Relaxed structures from a DFT study of interstitial Mg in Zn4SeS3 (P-43m)

They can include metastable forms and reference structures, such as a clean host or a free molecule. Learned potentials proposed many of the starting structures, and made any amorphous part.

A periodic cell (MgS18Se6Zn24, charge +2), relaxed in r2SCAN:
49
Lattice="-5.4591 -5.4591 5.4591 -5.4591 5.4591 5.4591 -5.4591 0 -10.9182" pbc="T T T"
S -8.194 -0.008 -8.175
Zn -6.886 1.39 -6.85
Se -10.889 -5.435 -5.469
S -8.185 -2.794 -5.457
Se -10.906 0.003 -5.451
Se -5.473 0.01 -5.472
S -8.182 2.823 -5.46
Zn -9.492 1.391 -4.08
Zn -6.827 -1.406 -4.046
Zn -9.688 -3.89 -3.908
S -8.184 0 -2.751
S -10.834 2.831 -2.825
S -13.675 0.023 -2.653
S -2.708 -0.011 -2.712
S -10.995 -2.627 -2.634
S -5.363 2.63 -2.637
Zn -12.148 1.566 -1.559
Zn -6.806 -4.026 -1.387
Zn -9.47 -1.372 -1.375
Zn -4.049 -1.407 -1.401
Zn -6.865 1.352 -1.357
Zn -9.498 4.108 -1.394
S -8.191 -2.742 -0.011
Mg -13.647 -0.007 -0.004
Se -10.948 0.026 0.004
Se -5.455 -0.043 0.002
S -8.211 2.73 -0.039
Zn -9.473 -4.106 1.385
Zn -6.869 -1.407 1.398
Zn -1.443 -1.376 1.372
Zn -9.497 1.437 1.422
Zn -4.049 1.356 1.358
Zn -6.907 4.076 1.356
Zn -12.114 -1.529 1.579
S -5.559 2.631 2.63
S -5.47 -2.722 2.731
S -13.622 0.034 2.656
S -8.207 -0.014 2.712
S -10.903 2.733 2.722
Zn -4.269 3.904 3.902
Zn -6.876 -4.017 4.033
Zn -4.085 -1.412 4.049
Zn -9.472 -1.389 4.098
Zn -6.903 1.354 4.072
S -8.165 -2.727 5.493
Se -10.914 -0.012 5.458
S -8.188 2.718 5.467
Zn -6.878 -1.355 6.855
Zn -9.564 1.429 6.85

A periodic cell (MgS18Se6Zn24), relaxed in r2SCAN:
49
Lattice="-5.4591 -5.4591 5.4591 -5.4591 5.4591 5.4591 -5.4591 0 -10.9182" pbc="T T T"
Zn -7.058 1.685 -6.954
Zn -9.515 -1.348 -6.799
Se -5.554 0.137 -5.49
S -8.179 -2.653 -5.379
Se -10.923 0.035 -5.393
S -8.024 2.706 -5.006
Zn -12.275 4.076 -4.071
Zn -9.528 -3.979 -3.974
Zn -6.832 -1.285 -4.022
Zn -4.1 1.388 -4.033
Zn -12.317 -1.393 -3.914
Zn -9.549 1.384 -3.923
S -13.501 0.377 -2.759
S -5.462 -2.682 -2.73
S -2.708 0.038 -2.725
S -10.821 2.881 -2.702
S -10.798 -2.646 -2.649
S -8.193 0.011 -2.629
S -5.34 2.71 -2.537
Zn -4.024 -1.381 -1.446
Zn -12.198 1.703 -1.363
Zn -6.819 -3.963 -1.327
Zn -9.474 -1.355 -1.276
Zn -6.889 1.439 -1.341
Zn -9.525 4.218 -1.314
Mg -13.962 -0.653 -0.6
Se -5.527 -0.096 -0.057
Se -16.301 0.035 0.018
Se -11.01 0.018 0.049
S -8.258 2.767 -0.003
S -8.197 -2.718 0.093
Zn -4.1 1.219 1.27
Zn -9.548 1.433 1.431
Zn -6.907 4.102 1.36
Zn -6.898 -1.374 1.475
Zn -12.164 -1.387 1.75
S -5.667 2.575 2.543
S -2.732 -0.052 2.719
S -5.472 -2.652 2.787
S -8.243 0.012 2.761
S -13.605 0.1 2.818
Zn -3.445 3.07 2.936
Zn -6.807 -4.049 4.067
Zn -6.879 1.378 4.089
Zn -9.457 -1.357 4.194
S -8.159 2.798 5.421
S -8.138 -2.75 5.497
Se -10.886 0.069 5.529
Zn -9.527 1.585 6.868

A periodic cell (MgS18Se6Zn24, charge -2), relaxed in r2SCAN with forces of up to 0.11 eV/Å left:
49
Lattice="-5.4591 -5.4591 5.4591 -5.4591 5.4591 5.4591 -5.4591 0 -10.9182" pbc="T T T"
Zn -6.864 1.364 -6.98
S -8.225 2.642 -5.639
S -8.325 -2.704 -5.497
Se -5.595 -0.032 -5.497
Se -10.842 -5.354 -5.43
Zn -6.985 -1.429 -4.08
Zn -9.543 1.465 -4.12
Zn -8.692 -3.636 -3.193
S -5.212 -2.474 -2.828
S -2.587 0.096 -2.824
S -11.137 2.576 -2.793
S -5.401 2.605 -2.79
S -10.97 -2.682 -2.745
S -8.264 0.073 -2.742
Zn -3.883 -1.206 -1.472
Zn -6.884 1.494 -1.473
Zn -9.726 -1.226 -1.421
Zn -12.565 1.392 -1.412
Zn -9.803 3.829 -1.371
Mg -7.044 -2.808 -1.332
Se -5.447 0.054 -0.071
S -8.225 2.688 0.003
Se -11.129 0.123 0.057
S -8.511 -2.095 0.397
Zn -8.909 -4.391 0.654
Zn -12.242 -1.655 1.318
Zn -1.33 -1.32 1.313
Zn -4.037 1.443 1.346
Zn -6.806 4.104 1.3
Zn -9.529 1.362 1.416
Zn -6.772 -1.157 1.55
S -14.028 -0.688 2.343
S -2.756 -0.005 2.633
S -5.444 -2.69 2.66
S -5.464 2.738 2.669
S -8.171 0.137 2.844
Zn -9.52 -1.476 3.939
Zn -4.072 -1.354 4.007
Zn -6.756 -4.075 4.054
Zn -6.842 1.517 4.107
Zn -4.156 4.102 4.064
Zn -13.24 0.234 4.234
Se -10.847 0.006 5.29
S -8.166 -2.736 5.387
Se -5.486 0.017 5.425
S -8.191 2.833 5.438
Zn -6.889 -1.406 6.82
Zn -9.534 1.431 6.753
S -8.293 -0.025 8.097

A periodic cell (MgS18Se6Zn24, charge -4), relaxed in r2SCAN:
49
Lattice="-5.4591 -5.4591 5.4591 -5.4591 5.4591 5.4591 -5.4591 0 -10.9182" pbc="T T T"
Zn -6.832 1.429 -6.979
S -8.44 -2.763 -5.842
S -8.243 2.652 -5.606
Se -10.883 -0.067 -5.49
Se -5.551 0.078 -5.513
Zn -6.735 -1.944 -4.482
Zn -9.527 1.427 -4.112
Zn -12.081 4.176 -4.04
Zn -8.623 -3.502 -3.396
S -10.959 -2.635 -2.775
S -2.734 -0.045 -2.771
S -5.414 2.584 -2.819
S -8.239 0.123 -2.686
S -10.956 2.639 -2.717
Mg -7.213 -2.1 -1.754
Zn -12.563 1.324 -1.603
Zn -9.887 -1.03 -1.442
Zn -6.937 1.607 -1.424
Zn -9.616 3.999 -1.307
Zn -3.881 -1.314 -1.242
Se -16.202 0.105 0.025
Se -5.487 0.105 -0.027
Se -11.252 0.174 0.062
S -8.326 2.65 0.128
S -8.605 -2.015 0.244
Zn -8.773 -4.342 0.481
Zn -12.257 -1.652 1.296
Zn -4.025 1.476 1.323
Zn -6.936 -1.126 1.509
Zn -10.337 2.138 1.467
Zn -6.942 3.849 1.54
S -5.577 -2.746 2.486
S -13.756 -0.458 2.534
S -2.719 0.035 2.605
S -8.245 0.14 2.849
S -5.438 2.603 2.812
Zn -9.435 -1.554 3.849
Zn -4.165 -1.37 3.779
S -10.6 2.247 3.913
Zn -6.738 -4.217 3.979
Zn -6.882 1.363 4.177
Zn -12.644 0.456 4.369
S -8.083 -2.845 5.323
Se -10.777 -0.569 5.577
S -7.963 2.831 5.606
Zn -9.816 1.537 6.294
Zn -6.918 -1.443 6.781
S -8.331 -0.046 7.957
Zn -9.547 -1.345 9.468

A periodic cell (MgS18Se6Zn24, charge -3, atomic moments summing to 0.5 μB), relaxed in r2SCAN with forces of up to 0.16 eV/Å left:
49
Lattice="-5.4591 -5.4591 5.4591 -5.4591 5.4591 5.4591 -5.4591 0 -10.9182" pbc="T T T"
Zn -6.855 1.328 -6.927
S -8.423 -2.75 -5.671
S -8.223 2.658 -5.619
Se -10.828 -5.375 -5.449
Se -5.722 -0.116 -5.401
Zn -9.566 1.496 -4.12
Zn -12.229 4.137 -4.143
Zn -7.182 -1.612 -3.975
Zn -8.597 -3.563 -3.159
S -5.109 -2.456 -2.841
S -2.593 0.116 -2.799
S -5.428 2.609 -2.817
S -11.067 2.657 -2.764
S -10.937 -2.715 -2.695
S -8.316 0.153 -2.718
Zn -3.823 -1.231 -1.452
Zn -12.549 1.432 -1.495
Zn -6.89 1.507 -1.477
Zn -9.77 -1.143 -1.414
Mg -6.965 -2.662 -1.326
Zn -9.714 3.967 -1.294
Se -5.458 0.022 -0.092
S -8.221 2.659 0.013
Se -11.171 0.18 0.064
S -8.612 -2.095 0.365
Zn -8.98 -4.459 0.611
Zn -12.274 -1.592 1.336
Zn -4.063 1.452 1.323
Zn -6.875 4.095 1.312
Zn -9.524 1.344 1.433
Zn -6.843 -1.204 1.482
S -13.995 -0.547 2.385
S -5.473 -2.703 2.582
S -2.755 0.027 2.594
S -5.479 2.726 2.673
S -8.165 0.095 2.853
Zn -9.498 -1.547 3.926
Zn -4.093 -1.342 3.906
Zn -6.721 -4.085 4.037
Zn -4.141 4.086 4.048
Zn -6.839 1.491 4.112
Zn -13.067 0.373 4.282
Se -10.801 -0.14 5.345
S -8.129 -2.767 5.385
Se -5.472 0 5.418
S -8.171 2.797 5.474
Zn -9.548 1.377 6.737
Zn -6.839 -1.454 6.83
S -8.266 -0.062 8.069

A periodic cell (MgS18Se6Zn24, charge -1, atomic moments summing to 0.5 μB), relaxed in r2SCAN with forces of up to 0.13 eV/Å left:
49
Lattice="-5.4591 -5.4591 5.4591 -5.4591 5.4591 5.4591 -5.4591 0 -10.9182" pbc="T T T"
Zn -6.837 1.401 -7.063
Zn -9.495 -1.361 -6.87
S -8.196 2.612 -5.67
Se -5.448 0.032 -5.603
Se -10.878 -5.335 -5.452
S -8.214 -2.683 -5.441
Zn -6.871 -1.314 -4.137
Zn -9.536 1.459 -4.131
Zn -8.744 -3.7 -3.307
S -8.694 4.652 -3.238
S -5.207 -2.443 -2.906
S -10.908 -2.648 -2.785
S -8.213 0.06 -2.774
S -2.626 0.117 -2.822
S -11.173 2.527 -2.792
S -5.408 2.678 -2.766
Zn -6.839 1.402 -1.453
Zn -9.618 -1.275 -1.41
Zn -3.889 -1.232 -1.447
Zn -12.537 1.326 -1.373
Zn -9.749 3.654 -1.418
Zn -8.319 -5.11 -1.294
Mg -6.754 -3.23 -1.311
Se -5.415 0.037 -0.036
Se -11.035 0.068 0.05
S -8.17 2.666 -0.024
S -8.292 -2.268 0.264
Zn -9.429 -4.033 1.267
Zn -12.278 -1.618 1.28
Zn -6.843 4.157 1.265
Zn -9.5 1.377 1.394
Zn -4.033 1.458 1.368
Zn -6.766 -1.184 1.573
S -2.743 -0.014 2.637
S -5.49 2.783 2.633
S -5.413 -2.675 2.706
S -8.183 0.128 2.821
Zn -9.533 -1.358 4.022
Zn -6.783 -4.027 4.059
Zn -6.83 1.526 4.067
Zn -4.176 4.088 4.081
Se -10.937 0.145 5.309
S -8.194 -2.682 5.405
Se -5.478 0.029 5.4
S -8.187 2.808 5.429
Zn -6.873 -1.361 6.822
Zn -9.513 1.43 6.805
Zn -6.795 4.132 6.761
S -8.295 -0.041 8.135

A periodic cell (MgS18Se6Zn24, charge +1, atomic moments summing to 0.6 μB), relaxed in r2SCAN with forces of up to 0.12 eV/Å left:
49
Lattice="-5.4591 -5.4591 5.4591 -5.4591 5.4591 5.4591 -5.4591 0 -10.9182" pbc="T T T"
Zn -6.843 1.386 -6.881
S -8.24 2.776 -5.591
S -8.163 -2.77 -5.497
Se -10.883 0.022 -5.454
Se -5.445 -0.01 -5.492
Zn -6.836 -1.41 -4.074
Zn -9.657 -3.832 -3.978
Zn -9.469 1.428 -4.042
Zn -7.42 3.298 -3.269
S -10.887 2.844 -2.851
S -8.166 -0.026 -2.751
S -5.422 -2.69 -2.749
S -11.002 -2.612 -2.674
S -2.688 0.001 -2.732
S -13.655 0.054 -2.681
Zn -12.104 1.522 -1.521
Zn -6.801 -3.967 -1.405
Zn -9.494 -1.371 -1.383
Zn -4.032 -1.381 -1.416
Zn -6.838 1.369 -1.385
Zn -9.476 4.051 -1.438
S -8.182 -2.715 -0.008
Se -16.322 0.043 -0.024
Se -10.909 0.032 -0.007
Se -5.444 -0.032 -0.002
S -8.192 2.724 -0.011
Mg -13.441 -0.175 0.185
Zn -1.443 -1.342 1.339
Zn -6.883 4.089 1.341
Zn -9.472 -4.097 1.363
Zn -6.868 -1.387 1.395
Zn -9.517 1.424 1.411
Zn -4.042 1.384 1.351
S -5.541 2.664 2.617
S -5.458 -2.701 2.72
S -8.19 0.008 2.714
S -2.728 0.013 2.716
S -13.675 0.154 2.695
S -10.761 -2.808 2.792
Zn -4.231 3.99 3.85
Zn -6.857 -4.007 4.024
Zn -4.059 -1.394 4.037
Zn -9.475 -1.374 4.077
Zn -6.869 1.372 4.058
Se -10.908 0.024 5.44
S -8.175 2.735 5.439
S -8.156 -2.713 5.476
Zn -6.887 -1.324 6.844
Zn -9.533 1.451 6.848

A periodic cell (MgS18Se6Zn24, charge +2), relaxed in r2SCAN with forces of up to 0.18 eV/Å left:
49
Lattice="-5.4591 -5.4591 5.4591 -5.4591 5.4591 5.4591 -5.4591 0 -10.9182" pbc="T T T"
Se -5.485 0.018 -10.881
Zn -6.855 1.174 -6.86
Se -10.885 0.015 -5.483
S -8.184 2.711 -5.455
S -8.188 -2.703 -5.427
Se -5.423 -0.037 -5.416
Zn -9.432 -4.129 -4.105
Zn -6.819 -1.42 -4.022
Zn -9.564 1.323 -3.978
S -10.916 -2.747 -2.724
S -13.644 -0.017 -2.721
S -8.141 0.009 -2.726
S -2.727 -0.029 -2.723
S -10.889 2.749 -2.736
S -5.437 2.691 -2.706
Zn -6.819 -4.067 -1.358
Mg -12.276 -1.383 -1.358
Zn -9.329 -1.396 -1.359
Zn -4.052 -1.4 -1.385
Zn -6.824 1.387 -1.353
Zn -12.294 1.552 -1.374
Zn -9.5 4.038 -1.362
S -8.151 -2.759 0.041
Se -5.448 -0.025 0.016
S -8.174 2.713 0.006
Se -10.866 0.03 0.055
Zn -9.491 -4.076 1.425
Zn -6.826 -1.408 1.422
Zn -4.065 1.382 1.393
Zn -6.868 4.057 1.404
Zn -9.397 1.485 1.523
Zn -12.297 -1.397 1.584
S -8.175 -0.036 2.747
S -2.754 -0.049 2.706
S -5.487 2.688 2.708
S -5.457 -2.755 2.757
S -13.649 0.012 2.783
S -10.905 2.711 2.758
Zn -6.876 -4.086 4.042
Zn -9.522 -1.41 4.063
Zn -4.065 -1.424 4.052
Zn -6.875 1.383 4.058
Zn -4.261 4.041 4.063
S -8.211 -2.771 5.434
Se -10.904 -0.032 5.476
S -8.174 2.715 5.456
Zn -6.861 -1.421 6.664
Zn -9.587 1.471 6.79
Zn -6.87 4.034 6.852

A periodic cell (MgS18Se6Zn24, charge +1, atomic moments summing to 0.5 μB), relaxed in r2SCAN with forces of up to 0.13 eV/Å left:
49
Lattice="-5.4591 -5.4591 5.4591 -5.4591 5.4591 5.4591 -5.4591 0 -10.9182" pbc="T T T"
Zn -6.851 1.346 -6.906
S -8.207 -2.764 -5.504
Se -5.458 -0.046 -5.488
S -8.209 2.616 -5.505
Zn -9.571 -4.115 -4.168
Zn -6.911 -1.403 -4.092
Zn -9.569 1.345 -4.107
S -2.632 0.138 -2.915
S -10.883 -2.806 -2.762
S -8.224 -0.014 -2.779
S -10.992 2.658 -2.792
S -5.465 2.691 -2.763
S -5.528 -2.725 -2.682
S -13.518 -0.227 -2.62
Zn -3.879 -1.237 -1.643
Zn -9.517 -1.414 -1.462
Zn -6.891 1.357 -1.461
Zn -12.304 1.349 -1.386
Zn -9.603 3.954 -1.444
S -8.12 -2.738 -0.097
Mg -5.485 -2.768 -0.02
Se -5.485 -0.071 -0.038
Se -10.892 -0.041 0.006
S -8.202 2.699 -0.047
Zn -9.533 -4.011 1.293
Zn -12.319 -1.513 1.299
Zn -6.87 4.027 1.338
Zn -1.441 -1.408 1.371
Zn -4.068 1.36 1.37
Zn -9.575 1.459 1.38
Zn -7.102 -1.237 1.568
S -13.806 -0.22 2.527
S -5.426 -2.736 2.594
S -2.738 -0.014 2.686
S -5.491 2.696 2.67
S -8.342 0.152 2.833
Zn -12.553 1.158 3.777
Zn -6.847 -4.005 3.984
Zn -9.549 -1.438 4.033
Zn -4.044 -1.409 4
Zn -6.883 1.453 4.072
Zn -4.095 3.947 4.069
S -8.214 -2.763 5.413
Se -10.941 0.023 5.412
Se -5.499 -0.046 5.392
S -8.302 2.732 5.446
Se -5.525 5.416 5.36
Zn -6.808 -1.509 6.808
Zn -9.306 1.155 7.04

A periodic cell (MgS18Se6Zn24, charge +2), relaxed in r2SCAN with forces of up to 0.23 eV/Å left:
49
Lattice="-5.4591 -5.4591 5.4591 -5.4591 5.4591 5.4591 -5.4591 0 -10.9182" pbc="T T T"
Zn -6.847 -1.376 -9.515
Zn -6.952 1.515 -6.964
S -8.21 -2.734 -5.484
Se -10.908 -0.001 -5.465
Se -5.489 0.049 -5.503
S -8.182 2.743 -5.451
Zn -9.547 -4.047 -4.089
Zn -7.03 -1.374 -4.081
Zn -9.538 1.415 -4.096
S -10.913 -2.716 -2.752
S -10.933 2.717 -2.751
S -13.634 0.001 -2.726
S -8.223 0.034 -2.721
S -2.721 0.001 -2.728
Zn -9.524 4.073 -1.576
Zn -6.799 1.353 -1.475
Zn -14.949 -1.367 -1.385
Zn -9.544 -1.393 -1.418
Zn -12.329 1.412 -1.411
Zn -6.93 -4.112 -1.341
Zn -4.038 -1.403 -1.196
S -8.173 -2.684 -0.021
Se -10.933 -0.003 -0.03
Se -5.476 0.036 0.026
S -8.172 2.74 0.007
Zn -9.528 -3.885 1.389
Zn -12.31 -1.386 1.375
Zn -6.831 -1.406 1.414
Zn -9.498 1.201 1.41
Zn -4.039 1.41 1.411
Mg -9.544 4.097 1.365
Zn -6.637 4.071 1.419
S -10.927 -2.68 2.749
S -5.444 -2.724 2.722
S -13.631 0.033 2.687
S -2.725 0.002 2.723
S -10.906 2.733 2.73
S -8.14 -0.027 2.759
S -5.41 2.718 2.771
Zn -6.784 -3.965 4.132
Zn -9.483 -1.401 4.078
Zn -4.065 -1.375 4.05
Zn -6.83 1.403 4.077
Se -10.873 0.041 5.434
Se -5.464 5.457 5.449
S -8.188 -2.725 5.473
S -8.15 2.706 5.497
Zn -6.853 -1.367 6.849
Zn -9.491 1.402 6.897

A periodic cell (MgS18Se6Zn24, charge +1, atomic moments summing to 0.5 μB), relaxed in r2SCAN with forces of up to 0.10 eV/Å left:
49
Lattice="-5.4591 -5.4591 5.4591 -5.4591 5.4591 5.4591 -5.4591 0 -10.9182" pbc="T T T"
S -8.014 -0.205 -8.016
Zn -9.512 -1.488 -6.786
Zn -6.796 1.359 -6.769
S -8.172 -2.831 -5.442
Se -5.376 -0.026 -5.387
S -8.164 2.715 -5.439
Zn -6.811 -1.502 -4.11
Zn -9.532 1.36 -4.11
Zn -9.533 -4.098 -4.037
Zn -12.338 -1.385 -4.029
Zn -12.231 3.972 -4.048
S -8.305 -0.21 -2.881
S -10.964 -2.779 -2.731
S -13.62 0.013 -2.703
S -10.841 2.673 -2.703
S -2.852 0.187 -2.555
S -5.492 2.76 -2.606
Zn -7.065 1.153 -1.599
Zn -6.854 -4.072 -1.389
Zn -9.569 -1.48 -1.39
Zn -14.925 -1.388 -1.389
Zn -4.049 -1.415 -1.36
Zn -12.261 1.362 -1.377
Zn -9.471 4.058 -1.402
S -8.169 -2.73 0.019
Se -10.872 -0.03 0.042
Se -5.432 0.059 0.021
S -8.062 2.731 -0.026
Mg -5.454 2.717 0.024
Zn -9.542 -3.968 1.449
Zn -12.335 -1.382 1.434
Zn -6.828 -1.406 1.394
Zn -9.485 1.463 1.361
Zn -3.795 1.193 1.654
Zn -7.076 4.227 1.664
S -8.045 0.157 2.615
S -5.451 -2.74 2.729
S -5.382 2.737 2.65
S -13.64 0.01 2.751
S -10.88 2.71 2.761
Zn -9.321 -1.191 3.877
Zn -6.843 -3.983 4.134
Zn -6.799 1.475 4.055
Se -5.488 -0.028 5.426
S -8.28 -2.699 5.499
Se -10.919 -0.059 5.488
S -8.176 2.714 5.475
Se -5.464 5.435 5.455
Zn -9.492 1.374 6.884

A periodic cell (MgS18Se6Zn24, charge +1, atomic moments summing to 0.5 μB), relaxed in r2SCAN with forces of up to 0.15 eV/Å left:
49
Lattice="-5.4591 -5.4591 5.4591 -5.4591 5.4591 5.4591 -5.4591 0 -10.9182" pbc="T T T"
Zn -6.885 1.378 -7.046
S -8.214 2.767 -5.614
S -8.235 -2.746 -5.486
Se -5.469 -0.009 -5.467
Se -10.903 0.052 -5.439
Zn -9.567 -4.036 -4.087
Zn -6.884 -1.571 -4.048
Mg -6.926 1.441 -4.038
Zn -9.64 1.524 -3.979
S -10.947 -2.709 -2.771
S -8.217 -0.114 -2.696
S -2.716 -0.014 -2.686
S -11.05 2.784 -2.695
Zn -9.417 3.932 -1.549
Zn -6.855 -4.024 -1.37
Zn -4.079 -1.391 -1.387
Zn -12.366 1.375 -1.388
Zn -9.576 -1.522 -1.341
Zn -6.946 1.47 -1.272
S -8.163 -2.715 0.039
Se -10.94 -0.018 -0.001
Se -5.488 0.021 -0.02
S -8.261 2.77 0.077
Zn -1.467 -1.383 1.349
Zn -9.383 -4.067 1.432
Zn -6.839 -1.365 1.427
Zn -12.429 -1.267 1.442
Zn -9.553 1.364 1.429
Zn -4.091 1.417 1.372
Zn -6.868 4.087 1.41
S -10.845 -2.705 2.75
S -5.471 -2.72 2.735
S -8.173 0.022 2.729
S -2.795 -0.019 2.685
S -5.493 2.725 2.691
S -13.702 0.103 2.768
S -10.905 2.71 2.752
Zn -6.848 -4.045 4.074
Zn -4.097 -1.383 4.067
Zn -9.417 -1.331 4.122
Zn -6.859 1.418 4.061
Se -10.933 -0.007 5.448
S -8.217 2.725 5.436
Se -5.466 5.442 5.448
S -8.173 -2.728 5.476
Zn -6.87 -1.349 6.838
Zn -9.557 1.426 6.836
S -8.209 0.037 8.145
Zn -9.6 -1.329 9.377

A periodic cell (MgS18Se6Zn24), relaxed in r2SCAN:
49
Lattice="-5.4591 -5.4591 5.4591 -5.4591 5.4591 5.4591 -5.4591 0 -10.9182" pbc="T T T"
Zn -6.919 -1.347 -9.456
S -8.236 0.053 -8.132
Zn -6.916 1.518 -6.845
S -8.391 -2.736 -5.495
Se -5.461 0.219 -5.459
S -8.274 2.758 -5.417
Zn -9.626 -4.045 -4.054
Mg -6.894 -1.375 -3.985
Zn -9.584 1.429 -4.028
S -10.97 -2.684 -2.746
S -2.778 0.043 -2.677
S -10.945 2.786 -2.739
S -5.493 2.763 -2.651
S -8.267 0.084 -2.642
S -5.442 -2.708 -2.474
Zn -9.547 -1.44 -1.38
Zn -12.48 1.308 -1.385
Zn -9.427 4.272 -1.398
Zn -6.877 -4.041 -1.283
Zn -4.05 -1.329 -1.269
Zn -6.873 1.438 -1.33
Zn -10.903 2.738 -0.116
S -8.195 -2.683 0.05
Se -10.967 -0.121 0.03
Se -0.078 0.01 0.027
S -8.13 2.799 0.05
Se -5.485 0.058 0.075
Zn -12.361 -1.456 1.442
Zn -6.892 -1.346 1.432
Zn -9.53 -3.954 1.467
Zn -9.591 1.425 1.51
Zn -4.095 1.453 1.458
Zn -6.875 4.101 1.504
S -5.531 -2.702 2.744
S -13.616 0.102 2.698
S -8.233 0.021 2.775
S -5.507 2.742 2.8
Zn -6.905 -4.023 4.095
Zn -9.568 -1.358 4.116
Zn -4.166 -1.35 4.055
Zn -6.923 1.428 4.111
Zn -4.13 4.08 4.112
S -8.24 -2.706 5.486
Se -10.953 0.005 5.54
Se -5.518 0.038 5.489
S -8.209 2.757 5.541
Zn -6.906 -1.38 6.849
Zn -9.579 1.446 6.889
S -8.277 -0.025 8.18

A periodic cell (MgS36Se12Zn48), relaxed in r2SCAN:
97
Lattice="5.4591 10.9182 5.4591 5.4591 5.4591 -10.9182 -5.4591 10.9182 -5.4591" pbc="T T T"
Zn 1.31 17.828 -14.91
S 2.754 10.894 -13.575
S -0.014 13.662 -13.573
S 2.725 16.438 -13.596
Zn 4.087 12.311 -12.285
Zn 1.411 14.993 -12.284
Zn 4.061 17.819 -12.266
Zn 4.036 23.199 -12.282
S 2.778 8.177 -10.92
Se 5.476 10.917 -10.879
S 2.758 13.659 -10.915
Se 0.019 16.418 -10.907
S 2.739 19.136 -10.873
Zn 1.41 12.282 -9.57
Zn 4.044 9.529 -9.506
Zn -1.395 15.011 -9.538
Zn 4.1 14.98 -9.518
Zn 1.41 17.793 -9.487
Zn 4.094 20.465 -9.501
Zn 6.831 23.21 -9.359
S -2.591 11.255 -8.255
S 0.107 13.727 -8.266
S 2.774 5.463 -8.182
S 0.16 8.205 -8.204
S 8.164 10.897 -8.156
S 2.744 10.954 -8.177
S 5.496 13.667 -8.175
S 2.786 16.403 -8.199
S 5.496 19.127 -8.183
S 2.75 21.853 -8.174
S 5.432 8.233 -8.131
Zn 4.098 12.329 -6.86
Zn -1.267 12.575 -6.874
Zn 1.491 14.984 -6.899
Zn 4.113 17.795 -6.869
Zn 1.419 20.455 -6.854
Zn 4.041 6.88 -6.824
Zn 6.853 9.529 -6.806
Zn 1.43 9.554 -6.836
Zn 6.889 15.001 -6.843
Zn 6.875 20.427 -6.809
Zn 4.043 23.245 -6.802
Mg -3.094 10.234 -6.116
Se -0.086 16.253 -5.578
S 2.719 2.808 -5.49
Se -5.427 10.92 -5.462
S 2.734 13.627 -5.47
S 2.714 19.066 -5.493
S 2.728 8.22 -5.425
Se -0.071 10.929 -5.445
Se 5.467 10.943 -5.426
S -2.747 13.659 -5.417
S 8.214 13.663 -5.443
Se 5.477 16.382 -5.444
Se 5.422 21.794 -5.433
S -2.593 8.143 -5.051
Zn 1.335 17.558 -4.237
Zn 1.364 6.845 -4.104
Zn 4.078 14.94 -4.073
Zn 6.933 17.758 -4.068
Zn 4.067 9.539 -4.037
Zn 1.382 12.338 -4.041
Zn 6.885 12.336 -4.04
Zn -1.421 14.976 -4.002
Zn 9.566 14.973 -4.04
Zn 4.039 20.375 -3.942
Zn -1.271 9.516 -3.772
S -0.189 18.932 -2.901
S 2.707 5.46 -2.758
S 2.707 16.305 -2.78
S -0.009 2.802 -2.736
S 5.46 8.208 -2.706
S 2.739 10.953 -2.721
S -0.005 13.658 -2.702
S 5.481 13.66 -2.722
S 0.125 8.163 -2.61
Zn 2.04 19.369 -2.557
Zn 3.91 18.02 -1.535
Zn 1.408 4.084 -1.387
Zn 4.028 6.869 -1.433
Zn 4.087 12.34 -1.386
Zn 1.421 14.973 -1.378
Zn 6.829 15.059 -1.401
Zn 1.469 9.561 -1.347
Se 5.376 16.481 -0.093
S 2.736 8.183 -0.003
Se 0.025 10.942 0.014
Se 5.487 10.942 0.017
S 2.752 13.66 0.016
Se 0.043 16.404 0.03
Zn 1.421 6.866 1.417
Zn 4.039 9.544 1.363
Zn 1.429 12.334 1.417
Zn 6.829 12.45 1.368
Zn 4.077 15.055 1.367
S 2.759 10.933 2.739
Zn 4.114 12.34 4.037
